Simulation summary

* gas-phase dissociative ionization e⁻ + MgCl(OtBu) → Mg(OtBu) + Cl⁺ + 2 e⁻: B2GP-PLYP-D3(BJ)//ωB97X-D3(BJ) (remark: not checked against measurements) thermochemical threshold energy at 0 K 17.61 eV
* an isolated pair of neutral Rb and Tl atoms, lowest electronic state found, head-on collision, by centre-of-mass energy: scalar-relativistic Hartree-Fock (remark: not checked against measurements) distance of closest approach (at 300 eV) 0.979 Å, distance of closest approach (at 1000 eV) 0.725 Å, distance of closest approach (at 3000 eV) 0.526 Å
* the gas-phase dissociation GeCl2(NH2)2⁻ → GeCl2(NH2) + NH2⁻: ωB97M-V//ωB97X-D3(BJ) (remark: not checked against measurements) dissociation energy at 0 K 3.88 eV
* a-In–Ga–Zn–O with cation ratio In:Ga:Zn = 4:2:3, Zn atom (bonded to 4 O; 2.45 Å from the defect) at interstitial H (charge -1; as H on metal; nearest metals Zn at 1.7 Å, In at 2.0 Å, Zn at 2.4 Å, Ga at 3.2 Å and In at 3.2 Å): DFT (r2SCAN) (remark: not checked against measurements; a learned potential made the glass; usually not the lowest form at this charge; without the cell's charged background, about 0.2 eV higher per unit of positive charge; with the core hole its sign may differ) initial-state Zn 1s binding-energy shift (relative to its element's mean in the defect-free film) -0.70 eV, initial-state Zn 1s binding-energy shift (relative to the same atom without the defect) 0.03 eV
* diamond cubic Si in Fd-3m, interstitial Ge, net spin 0 μB at charge 0 and 1 μB at charge -1: hybrid DFT (HSE06) (remark: one charge would lose its carrier to a band; such barriers missed their lab check, and real ones can be far lower) classical capture barrier from the configuration-coordinate curves (electron capture at charge 0) 0.02 eV, Marcus capture barrier (electron capture at charge 0) 0.02 eV
* GaN (gallium nitride), vacancy–vacancy complex (V(Ga)–V(N)), charge +3, spin 3/2, about Cs symmetry, nucleus: Ga with 4 N at 1.93 to 1.94 Å, 1.93 Å from the atom with the most spin: DD-PBE0 on HSE06 geometries (remark: a state with opposed spins is lower; the ground state is unsure) quadrupole coupling eQVzz/h of ⁶⁹Ga -6.12 MHz, net spin on the atom (in its Voronoi cell) -0.004 electrons
* dissociation of adsorbed CH₃C(O)₂CHC(CH₃)O into adsorbed acetylacetonate and adsorbed O on Mo(110), acac: acetylacetonate: r2SCAN+rVV10//rev-vdW-DF2 (remark: the same calculation in rev-vdW-DF2 missed its lab check) activation barrier from the adsorbed reactant 0.06 eV
* orthorhombic (Pca2_1) HfO₂(001) ferroelectric capacitor with Re(0001) electrodes at zero bias, 8 cation planes thick, hcp Re strained to fit the film, abrupt single-domain model, polarization counted from cubic fluorite, planes counted from the interface that the polarization points away from: r2SCAN+rVV10 (remark: not checked against measurements; the electrode is strained by up to 5.3%) mean cation Bader charge in cation plane 7 2.65 e, mean cation Bader charge in cation plane 8 2.35 e
* a-HfO₂/a-SiO₂ stack, O atom (bonded to 1 Si at 1.62 Å and 1 Hf at 1.97 Å with an angle of 132°; 2.4 Å from the defect's centre; 1.5 Å into the amorphous SiO2 from the interface) at interstitial H (charge -1; 2.3 Å into the amorphous SiO2 from the interface) in a stack: PBEsol ΔSCF on HSE06 geometries (remark: atoms' shifts narrowly missed their lab check; one small model of the interface) core-level O 1s binding-energy shift (relative to the same atom without the defect) -2.18 eV, initial-state part of the O 1s shift (relative to the same atom without the defect) -1.96 eV, final-state (screening) part of the O 1s shift (relative to the same atom without the defect) -0.22 eV
* the gas-phase protolysis WF6 + H2O2 → W(OOH)F5 + HF: r2SCAN-D4//ωB97X-D3(BJ) (remark: the same calculation in ωB97M-V missed its lab check on activation energies) activation enthalpy at 298 K (from separated reactants, singlet path) 57.9 kJ/mol
* hydroxylated wz-ZnO(0001) (5.6 μ-OH nm⁻²), surface O atom (bonded to H and Zn, and to Zr of the adsorbate; donating an H bond to O; 0.6 Å above the adsorbate-free surface's top heavy atom) beside the adsorbed product of the step O-H* + ZrCl4 → O-ZrCl3* + HCl, coverage = 0.92/nm2: HSE06 ΔSCF on r2SCAN+rVV10 geometries (remark: its lab check passed, but had no case like this; the slab has an unscreened polarization field; the slab's own field lowers the top's lines by roughly 0.2 eV against the substrate's; the product may have lower forms) core-level O 1s binding energy (from the vacuum level of the adsorbate-free surface, calibrated to one measured line) 534.10 eV, core-level O 1s binding-energy shift (relative to the substrate's own line) 0.99 eV
* SiH₂F₂(a) → SiHF₂(a) + H(a) on the Si-terminated (111) face of TiSi₂, Strukturbericht C54: harmonic transition-state theory on optB88-vdW//rev-vdW-DF2 (remark: the same calculation in rev-vdW-DF2 missed its lab check on barriers; the path may rise further; only an estimate, as no saddle converged) log10 of the forward rate constant in s⁻¹ (200 °C) 11.7, log10 of the forward rate constant in s⁻¹ (300 °C) 11.8, log10 of the forward rate constant in s⁻¹ (400 °C) 11.9, log10 of the backward rate constant in s⁻¹ (300 °C, per site at unit coverages) 9.0, log10 of the reaction probability per collision from the gas (300 °C) -1.4
* CaRhIn intermetallic in Pnma, orthorhombic, r2SCAN-relaxed structure, b < a < c: LAK mean Fermi velocity 5.91 ×10⁵ m/s
* a-HfO₂ with an OH site density of 6.7 sites/nm², reaction C2H5* → C2H4 + H* at a full inhibitor layer of iodoethane (bound by EtI → C2H5* + I*; 1.7 per nm²), lateral cell area: 1.19 nm²: transition-state theory on ωB97M-V//r2SCAN+rVV10 (remark: r2SCAN+rVV10 missed its lab check on layers' densities and losses; one patch of a glass that a learned potential made) log10 of the net rate per site in s⁻¹, ignoring competing reactions (150 °C) -13.2, log10 of the net rate per site in s⁻¹, ignoring competing reactions (250 °C) -8.2, log10 of the net rate per site in s⁻¹, ignoring competing reactions (350 °C) -4.7, log10 of the net rate per site in s⁻¹, ignoring competing reactions (450 °C) -2.3
* O₂/h-BN (freestanding monolayer), molecularly adsorbed at 0.74 per nm²: r2SCAN+rVV10 deformation energy of the surface 0.00 eV, deformation energy of the adsorbate 0.00 eV, interaction energy of the deformed adsorbate and surface -0.12 eV, nonlocal dispersion term of the adsorption energy -0.07 eV, zero-point energy change on adsorption 0.01 eV, highest harmonic wavenumber of the adsorbate 1619 cm-1
* α-cristobalite SiO₂(101) with 4.9 single Si-OH groups per nm², reaction O-WF5* + GeH4 → O-WHF4* + GeH3F (ligand swap with a co-reactant; following O-H* + WF6 → O-WF5* + HF; the grafted W is bonded to one O of the surface), 1.63 nm² slab cell: HSE06-D3(BJ)//r2SCAN+rVV10 (remark: not checked against measurements) activation barrier (from the adsorbed state) 1.39 eV, transition-state energy (relative to the separated reactants) 1.07 eV, reverse barrier (from the adsorbed products) 0.58 eV, overall barrier (largest rise from any state to a later one, desorption included) 1.50 eV
* a-In–Ga–Zn–O with cation ratio In:Ga:Zn = 1:2:1, O atom (neighbours Ga at 1.85 Å (which has 4 O), Ga at 1.99 Å (5 O), In at 2.24 Å (6 O), In at 2.47 Å (6 O); 2.54 Å from the defect) at an O vacancy (charge +2; the missing O was bonded to 1 In and 2 Ga; nearest metals Ga at 2.1 Å, In at 2.4 Å, Ga at 2.5 Å, Ga at 3.2 Å and Ga at 3.4 Å), 1 eV broadening applied, energy calibrant: measured ZnO peak: r2SCAN with half a core hole (remark: not checked against measurements; a learned potential made the glass) peak cross-section of the O K-edge absorption (1st of 3 peaks) 1.20 Mb, peak cross-section of the O K-edge absorption (2nd of 3 peaks) 0.94 Mb, peak cross-section of the O K-edge absorption (3rd of 3 peaks) 0.40 Mb
* CaF₂ (calcium fluoride) in Fm-3m, cubic, CaF2 prototype, tensile axis ∥ [100], all other σ_ij = 0: DFT (r2SCAN) (remark: past the first instability in r2SCAN) true tensile stress (at 57.5% tensile strain) 40.9 GPa, true tensile stress (at 60% tensile strain) 40.5 GPa
* bare (0001) face of ruthenium, reaction HfCp(NMe2)3 → C11H22HfN3* + H* (by C-H scission; HfCp(NMe2)3 = (cyclopentadienyl)tris(dimethylamido)hafnium) at a full inhibitor layer of trimethoxy(propyl)silane (bound by Si(nPr)(OMe)3 → SiC6H15O3* + ½ H2; 1.9 per nm²), lateral cell area: 1.57 nm²: rev-vdW-DF2//r2SCAN+rVV10 (remark: not checked against measurements; the inhibitors move aside, over an unknown barrier) reaction energy (from the separated reactants to the adsorbed products) 0.73 eV
* the aqueous oxidation of the Si-C bond of SiF3-CH3 (a cluster model of a low-k organosilicate) by peracetic acid, 3 further explicit waters, etchant at 1 mol/L, multistep oxidation: ωB97M-V/SMD//B3LYP-D4 (remark: this method missed its lab check; probably too high, as this functional overestimates saddles with a long O-O bond) gas-phase electronic part of the Gibbs energy barrier at 25 °C 177.5 kJ/mol, continuum solvation part of the Gibbs energy barrier at 25 °C -101.6 kJ/mol, zero-point part of the Gibbs energy barrier at 25 °C 4.3 kJ/mol, thermal enthalpy part of the Gibbs energy barrier at 25 °C -4.2 kJ/mol, entropic (-TΔS) part of the Gibbs energy barrier at 25 °C 62.7 kJ/mol
* the gas-phase dissociation GaMe(OAc) → Ga(OAc) + CH3: r2SCAN-D4//ωB97X-D3(BJ) (remark: not checked against measurements) bond dissociation energy at 0 K 1.10 eV
* amorphous InGaZnO4 of low density (4.75 g/cm³), Zn atom (bonded to 4 O; 3.48 Å from the defect) at an O vacancy (charge 0; the missing O was bonded to 3 In and 1 Ga; nearest metals In at 2.0 Å, Ga at 2.0 Å, In at 2.2 Å, In at 2.5 Å and Zn at 3.5 Å): DFT (r2SCAN) (remark: not checked against measurements; a learned potential made the glass; with the core hole its sign may differ) initial-state Zn 1s binding-energy shift (relative to its element's mean in the defect-free film) 0.23 eV, initial-state Zn 1s binding-energy shift (relative to the same atom without the defect) 0.06 eV
* ZrSiO4 in I41/amd, vacancy of O next to interstitial H, in its lowest form at each charge: DFT (r2SCAN) (remark: not checked against measurements) lowest principal value of the elastic dipole (positive if it expands the crystal) (charge -3, Fermi level at the valence band top) 3.0 eV, middle principal value of the elastic dipole (positive if it expands the crystal) (charge -3, Fermi level at the valence band top) 9.6 eV, highest principal value of the elastic dipole (positive if it expands the crystal) (charge -3, Fermi level at the valence band top) 16.0 eV
* antiperovskite La₃AlN, at the r2SCAN equilibrium geometry: DFT (r2SCAN) (remark: without dispersion, so weakly bound layers or chains may lie too far apart) ballistic conductance per area (across the (001) plane) 0.316 ×10¹⁵ S/m², ballistic conductance per area (across the (110) plane) 0.332 ×10¹⁵ S/m², ballistic conductance per area (across the (111) plane) 0.342 ×10¹⁵ S/m²
* reaction Al(C₂H₅)F₂(a) → Al(C₂H₅)F(a) + F(a) on Al-terminated γ-TiAl(110): optB88-vdW//rev-vdW-DF2 (remark: this method puts whole depositions too far uphill) reaction energy (each species adsorbed separately) 0.45 eV
* Cu in Fm-3m, C trapped at a vacancy: RPBE on rescaled r2SCAN geometries (remark: not checked against measurements) log10 of the vacancies per host atom needed to trap half of the C (100 °C) -1.6, log10 of the vacancies per host atom needed to trap half of the C (400 °C) -1.4, log10 of the vacancies per host atom needed to trap half of the C (800 °C) -1.3
* gaseous SiF3O, name: trifluorosiloxy radical: binary-encounter-Bethe (BEB) theory on Hartree-Fock orbitals with an ωB97M-V threshold peak total electron-impact ionization cross section 5.80 Å²
* Ta in Im-3m, cubic, exchange of a solute Al atom with a neighboring Ta vacancy, jump vector (0.5, 0.5, 0.5) in fractional coordinates, jump length 2.86 Å: LAK + a wind-force scattering model (remark: the same calculation in r2SCAN missed its lab check; its sign is often wrong in transition metals) electron-wind coefficient K, the wind's effective charge times the resistivity (negative if pushed along the electron flow) (current along the jump) 51 μΩ cm
* Mo–Os pair (neutral atoms, isolated), head-on impact, CM-frame energies, lowest electronic state obtained: scalar-relativistic Hartree-Fock (remark: not checked against measurements; lacks spin-orbit coupling, which matters here) distance of closest approach (at 3 eV) 1.975 Å, distance of closest approach (at 10 eV) 1.651 Å, distance of closest approach (at 30 eV) 1.413 Å, distance of closest approach (at 100 eV) 1.169 Å
* a-Ga₂O₃:O_i, site hosting a peroxo group at defect charge 0, each O bound to two Ga (1.97, 2.01 Å for one and 1.88, 2.12 Å for the other), Fermi level at the bottom of the conduction band, with respect to 1/2 O₂: HISS (remark: a learned potential made the glass; not checked against measurements, and a related check on crystals missed; one site in one model) formation energy (charge 0) 1.14 eV, formation energy (charge -2) -3.53 eV
* Cl–Cd pair (neutral atoms, isolated), head-on impact, CM-frame energies, lowest electronic state obtained: scalar-relativistic Hartree-Fock (remark: not checked against measurements) distance of closest approach (at 1 eV) 1.886 Å, distance of closest approach (at 3 eV) 1.783 Å, distance of closest approach (at 10 eV) 1.589 Å, distance of closest approach (at 30 eV) 1.346 Å, distance of closest approach (at 100 eV) 1.048 Å, distance of closest approach (at 300 eV) 0.809 Å
* bare α-MoO3(010), ligand transfer O* + COF2 → O-COF* + F*, which hands F to a top Mo atom (originally bonded to 6 O), 1.29 nm² cell: RPBE//r2SCAN+rVV10 (remark: not checked against measurements; the slab may be too thin) activation barrier (from the adsorbed state) 1.77 eV, transition-state energy (relative to the separated reactants) 2.05 eV, reverse barrier 0.99 eV, overall barrier (largest rise from any state to a later one) 2.05 eV